rutile SnO2 in P42/mnm, Al on Sn's site next to Sb on Sn's site, charge +1, spin 1/2, about C1 symmetry, nucleus: Sn with 6 O at 2.06 to 2.09 Å, 3.67 Å from the atom with the most spin | PBEsol on HSE06 geometries | net unpaired spin inside the atomic Voronoi polyhedron: -0.002 electrons
Cl-covered monoclinic HfO₂(1̄11), 9.2 Cl atoms/nm², reaction Hf(OiPr)3* + Cl* + iPrOH(g) → Hf(OiPr)4* + HCl(g) at a top Hf atom (originally bonded to 4 O and 3 Cl), 1.31 nm² cell | RPBE//r²SCAN+rVV10 (remark: not checked against measurements; a state may be metastable; includes the strain of a crowded layer; may include a rearrangement of the surface) | ΔE_uptake of the ligand: 1.29 eV
Ir(111) (clean surface), ordered monolayer of the sulfonic acid C8H18O3S (R-SO3H → RSO3* + ½ H2, R = octyl), 3.93 molecules per nm², 1 per cell | rev-vdW-DF2 (remark: this kind of calculation missed its lab check; such tilts were far too large) | chain tilt θt away from the perpendicular to the surface: 43 °
pristine TiN(100), surface Ti atom (bonded to 5 N, and to N of the adsorbate; level with the adsorbate-free surface's top heavy atom; one of 4 alike) beside the adsorbed product of the step Sn(NMe2)4 → Sn(NMe2)3* + NMe2*, coverage 0.86 per nm² | PBEsol ΔSCF on r²SCAN+rVV10 geometries (remark: its lab check passed, but had no case like this; its calibration, in a metal, may not carry over; the product may have lower forms) | Ti 2p3/2 BE (vs. EF, one-point calibration to experiment): 455.01 eV
monoclinic ZrO2 in P21/c, Ge on Zr's site next to a vacancy of O, charge +1, spin 1/2, on the O site with 3 Zr at a mean 2.09 Å, about C1 symmetry, nucleus: Zr with 7 O at 2.06 to 2.28 Å, 3.72 Å from the atom with the most spin | HSE06 (remark: this charge is never the stable one; the isotropic part is numerically unsure by about 3 MHz; the isotropic part lacks core polarization) | ⁹¹Zr isotropic hyperfine coupling constant: -4.30 MHz
sapphire (Al₂O₃), Pd incorporated on the Al sublattice (Pd_Al), charge -2, spin 1/2, about C1 symmetry, nucleus: O with 3 Al at 1.75 to 1.87 Å and 1 Pd at 2.13 Å, 2.13 Å from the atom with the most spin | HSE06 | ¹⁷O HFC principal value Aii (lowest in magnitude): -4.05 MHz | ¹⁷O principal hyperfine coupling constant (middle by magnitude): -4.49 MHz | ¹⁷O principal hyperfine coupling constant (largest in magnitude): -14.2 MHz | core correction A1c to the ¹⁷O Fermi-contact hyperfine coupling: 1.93 MHz
an O vacancy near the interface of GeO2 on Ge(001), 5.1 Å into the amorphous GeO2 from interface 2, total charge 0, reaction: Ge-Ge + a free H atom → Ge• + H-Ge, or a bridge of H | r2SCAN (remark: one path at one site in one model; the start was held apart, and is no minimum; may include a change elsewhere in the stack; not checked against measurements) | reaction energy (negative = exothermic): -2.20 eV
In-Ga-O in the amorphous phase (In:Ga at. ratio 2:1), In atom (bonded to 6 O; 2.62 Å from the defect) at interstitial H (charge +1; as a hydroxyl; nearest metals Ga at 2.4 Å, In at 2.6 Å, Ga at 2.8 Å, Ga at 2.9 Å and In at 3.0 Å) | r2SCAN (remark: not checked against measurements; a learned potential made the glass; without the cell's charged background, about 0.2 eV higher per unit of positive charge; with the core hole its sign may differ) | ΔEB(In 1s, initial state) with respect to the pristine-film In average: -0.01 eV | initial-state In 1s core-level binding energy shift relative to the same atom in the defect-free structure: 0.04 eV
gas-phase proton-transfer reaction RhCl₃ + CH₃CH₂OH → Rh(CH₃CH₂O)Cl₂ + HCl | collision-limit rate theory on PW6B95-D3(BJ)//ωB97X-D3(BJ) (remark: the same calculation in ωB97M-V missed its lab check on rates; no saddle was found, and the real rate may be far lower; a ground state's spin is unsure) | log10 of an upper limit on the rate constant (cm³ molecule⁻¹ s⁻¹) at 100 °C in the high-pressure limit: -12.0 | log10 of an upper limit on the rate constant (cm³ molecule⁻¹ s⁻¹) at 200 °C in the high-pressure limit: -11.7 | log10 of an upper limit on the rate constant (cm³ molecule⁻¹ s⁻¹) at 300 °C in the high-pressure limit: -11.4 | log10 of an upper limit on the rate constant (cm³ molecule⁻¹ s⁻¹) at 400 °C in the high-pressure limit: -11.2
gaseous VCl3(OtBu), name: (tert-butoxo)trichlorovanadium | ωB97M-V//ωB97X-D3(BJ) | ΔE_relax (cation, neutral geometry → cation geometry): -0.46 eV | anion relaxation energy (E_relaxed − E_neutral geometry): -0.64 eV
the reaction Ru(hfac)2(CO)2* → Ru(hfac)(CO)2* + hfac* on Ru(0001) precovered with 3.8 CO per nm², 1.59 nm² cell, hfac: hexafluoroacetylacetonate | optB88-vdW//rev-vdW-DF2 (remark: the same calculation in rev-vdW-DF2 missed its lab check on clean surfaces' barriers; a lower path may have been missed; DFT didn't follow the whole path; an earlier saddle may be higher) | intrinsic activation energy of the surface step, from the adsorbed reactant: 0.59 eV | transition-state level on the energy profile, with the gas-phase reactant as zero: -2.44 eV
diffusion of the Si vacancy along the coincidence interface of Si-terminated CoSi2(111) with Ru(0001), matched at 7:13 surface cells, rotated by 5.2°, Ru strained by 2% and 2% | PBEsol (remark: the same calculation in r2SCAN missed its lab check; an idealized interface) | migration barrier in the easiest direction minus the bulk's, plus the segregation energy: -0.91 eV
4H-SiC, vanadium incorporated on the Si sublattice, 4H polytype, charge -1, spin 1, on the quasi-cubic site of Si, about C3v symmetry, nucleus: Si with 4 C at 1.85 to 1.91 Å, 3.05 Å from the atom with the most spin, mean of 3 alike | PBEsol on HSE06 geometries | net unpaired spin inside the atomic Voronoi polyhedron: 0.012 electrons
amorphous Ta₂O₅ with 4.7 OH groups/nm², N atom (in C8H26HfN4; bonded to 2 C and Hf; one of 2 alike) of reacted Hf(NMe2)4 (turned into C8H26HfN4 (with H2 from the slab, on O)), coverage 0.79 per nm² | r²SCAN on r²SCAN+rVV10 geometries (remark: one small patch, and a learned potential made the glass; the surface is metastable, as it has a lower form; other products may be lower) | ground-state Bader charge of N: -1.30 e | final-state Bader charge of N, including the core-hole charge: -1.21 e | adsorbate's uptake of Bader electrons in response to core ionisation (overstates the charge transfer): 0.12
α-cristobalite SiO₂(101) with 4.9 single Si-OH groups per nm², reaction O-Ni(acac)* + HCOOH → O-Ni(O2CH)* + Hacac (co-reactant's ligand exchange; following O-H* + Ni(acac)2 → O-Ni(acac)* + Hacac; the grafted Ni is bonded to one O and one OH of the surface), 1.63 nm² cell | r²SCAN+rVV10 | d(H–O) at the TS (bond formed): 0.99 Å | d(Ni–O) at the TS (bond formed): 2.62 Å | transition-state interatomic distance of the O–H bond broken in the reaction: 1.77 Å | TS bond length of the shorter of the two Ni–O bonds that are cleaved: 1.98 Å | transition-state interatomic distance of the Ni–O bond broken in the reaction, larger of two values: 2.11 Å | lower bound on the imaginary vibrational wavenumber of the transition state: 79 cm⁻¹
Hf diffusion within the Σ5 symmetric tilt grain boundary with (210) boundary plane and [001] tilt axis in fcc Rh | r2SCAN (remark: this method missed its lab check; may depend on the cell's width) | migration barrier of the Hf_Rh–V_Rh complex in the [001] direction: 1.94 eV | hafnium interstitial or interstitialcy migration barrier in the [12̄0] direction: 2.16 eV
interstitial F in amorphous InGaZnO4 of low density (4.75 g/cm³), at a site where it rests at charge -1 as a fluoride ion, with F bonded to Zn at 1.96 Å, Zn at 2.29 Å, Fermi level at the conduction band minimum, against ½F2 | DD-PBE0 (remark: a learned potential made the glass; not checked against measurements; one site in one model) | ΔEf (charge -1): -4.37 eV
stepped Ag(100) surface with a single In adatom at a close-packed step | RPBE (remark: the same calculation in r2SCAN+rVV10 missed its lab check on metal adatoms) | atomic adsorption energy at the ascending step edge, relative to the free atom (negative if bound): -2.115 eV
interstitial O in non-crystalline Ga₂O₃, charge -2, as an oxide ion, with O bonded to Ga at 1.88 Å, Ga at 1.89 Å, Ga at 2.01 Å | r2SCAN (remark: a learned potential made the glass) | harmonic frequency of the defect's highest localized mode with the host clamped: 592 cm⁻¹ | Bader charge of that O: -1.34 e
WSi₂, ledge along [001] on the (110)-oriented surface, C11b structure, unreconstructed, one layer high, from the vicinal (320) surface with terraces 11.3 Å wide | LDA on rescaled PBEsol geometries (remark: such dipoles came out smaller than the few measured ones) | step-induced dipole moment μ per edge repeat (μ > 0 lowers the work function): -0.387 D
fluorinated anatase TiO2(001), with 4.7 terminal F per nm², recoil ejection of O from the surface, kick along the outward normal to the O atom, which has 3 O-Ti bonds to the surface and lies 1.90 Å below the highest atom, 1.28 nm² cell at 0 K, one trajectory after a recoil of 13.44 eV | r²SCAN molecular dynamics | restoring force on O at 4.3 fs: 3.64 eV/Å | restoring force on O at 8.93 fs: 5.82 eV/Å | restoring force on O at 13.35 fs: 6.54 eV/Å | restoring force on O at 19.82 fs: 3.25 eV/Å | restoring force on O at 27.53 fs: 2.72 eV/Å | restoring force on O at 36.82 fs: 1.94 eV/Å
process H₂O₂ + Hf(OH)(OSiH₃)₃ → Hf(OH)(OOH)(OSiH₃)₂ + SiH₃(OH) in the aqueous phase, undissociated molecules at 1 mol/L in pure water, no explicit solvent | r²SCAN-D4/SMD//B3LYP-D4 (remark: checked against only a few measurements) | ΔG_rxn at 25 °C: 6.6 kJ/mol
gaseous MgCl(NCO), name: chloro(isocyanato)magnesium | G0W0@ωB97X-D3(BJ)//ωB97X-D3(BJ) | binding energy of occupied level 1, counted from the highest, with levels of like energy grouped: 11.0 eV
amorphous In-Zn oxide (In:Zn = 1:3), Zn atom (with a share of the trapped electrons; neighbours O at 1.97, 2.04 and 2.36 Å; nearest metal Zn at 2.51 Å; 1.59 Å from the defect) at an O vacancy with one H 2.2 Å away (charge -1; as H on metal; the missing O was bonded to 1 In and 3 Zn; the metals nearest to the vacant site are Zn at 1.6 Å, In at 1.9 Å, Zn at 2.1 Å, Zn at 2.2 Å and Zn at 3.2 Å) | HSE06 ΔSCF on r²SCAN geometries (remark: not checked against measurements; a learned potential made the glass; the structure isn't a minimum in HSE06; it may ionize in a larger cell; metals trap two of the electrons, and in HSE06 such forms are almost never as stable as charge +1; without the cell's charged background, about 0.2 eV higher per unit of positive charge) | ΔBE(Zn 2p) relative to the Zn mean in the defect-free film: 0.19 eV
one Re atom on a substrate-free 1T-PtS₂ single layer with an isolated S vacancy in the upper atomic plane of S | rev-vdW-DF2 on r²SCAN+rVV10 geometries (remark: not checked against measurements; the saddle is unconfirmed; a trap on the path costs more to leave; from below, a trap on the path costs more to leave) | activation energy for passing through the sheet from above, starting from the landing site: 3.59 eV | crossing barrier from the lower face to the upper face, with the landed adatom as initial state: 0.81 eV
amorphous In-Ga oxide (In:Ga = 1:2), Ga atom (bonded to 4 O; 3.79 Å from the defect) at interstitial H (charge -1; as H on metal; nearest metals In at 1.8 Å, Ga at 2.3 Å, Ga at 2.5 Å, In at 3.0 Å and In at 3.1 Å) | LAK on r²SCAN geometries (remark: such values missed their lab check; a learned potential made the glass; usually not the lowest form at this charge) | ⁷¹Ga C_Q: -16.0 MHz
O vacancy near the o-HfO₂(100)/a-Al₂O₃ interface, 5.1 Å into the amorphous Al2O3 from interface 2, at a site bonded to 3 Al | r2SCAN (remark: one site in one model; a lower structure may be missing; the same calculation in HSE06 missed its lab check) | Hubbard U of the defect level, U_eff, with q = +1 as the middle charge state: 0.08 eV
NH₂/NH-terminated β-Si₃N₄(0001) (6.0 NH₂/nm², 6.0 NH/nm²), etch step (*N)2(*NH)Si(OCH3) + HF(g) → (*N)2SiF(OCH3)···*NH2 (HF adding across the Si-N back bond (to *NH)), 1.50 nm² cell | rev-vdW-DF2//r²SCAN+rVV10 (remark: not checked against measurements) | energy of adsorption before reaction (negative = favourable): -0.81 eV
SiH₃Cl* → SiH₂Cl* + H* on Ni-precovered, Si-terminated NiSi₂(111) (15.6 Ni/nm²), 1.15 nm² cell | harmonic transition-state theory on r²SCAN+rVV10//rev-vdW-DF2 (remark: the same calculation in rev-vdW-DF2 missed its lab check on clean surfaces' barriers) | 200 °C forward rate constant, log10(k/s⁻¹): 11.8 | 300 °C forward rate constant, log10(k/s⁻¹): 12.1 | 400 °C forward rate constant, log10(k/s⁻¹): 12.2 | log10 of the backward rate constant in site⁻¹ s⁻¹ at 300 °C and unit coverages: 10.2 | log10 of the probability of reaction per surface impingement from the gas at 300 °C: 0.0
W in Im3̄m, kink in a step parallel to the [1̄11] direction on the (211) facet, unreconstructed, from the vicinal (15 5 8) surface with kinks 8.2 Å apart and terraces 10.7 Å wide, mean over the W atoms with 8 neighbours within 3.28 Å | PBEsol | outward displacement from the bulk position normal to the vicinal surface: -0.17 Å | mean bond-length relaxation (d − d_bulk)/d_bulk: -2.6 % | εd − EF (occupied states only): -2.25 eV
cubic Sc₂O₃, defect pair of a Sc vacancy and H in an interstitial position (V_Sc–Hᵢ), charge 0, on the Sc site with 6 O at 2.08 to 2.16 Å, atom: O with 1 H at 0.98 Å and 3 Sc at 2.15 to 2.24 Å, 1.0 Å from the defect | HSE06 ΔSCF on r²SCAN geometries (remark: such values missed their lab check) | ΔBE(O 1s) vs. defect-free bulk: 1.53 eV
the gas-phase oxidative addition TaHCp2 + CH3OH → TaH2(CH3O)Cp2 | transition-state theory with Eckart tunneling on PW6B95-D3(BJ)//ωB97X-D3(BJ) (remark: the same calculation in ωB97M-V missed its lab check on rates; needs a change of spin, so may be far slower; may be far slower at low pressure; a path in another spin may be far faster; strong spin-orbit coupling is left out) | singlet-channel log₁₀[k∞(100 °C)/(cm³ molecule⁻¹ s⁻¹)]: -14.5 | singlet-channel log₁₀[k∞(200 °C)/(cm³ molecule⁻¹ s⁻¹)]: -14.7 | singlet-channel log₁₀[k∞(300 °C)/(cm³ molecule⁻¹ s⁻¹)]: -14.7 | singlet-channel log₁₀[k∞(400 °C)/(cm³ molecule⁻¹ s⁻¹)]: -14.7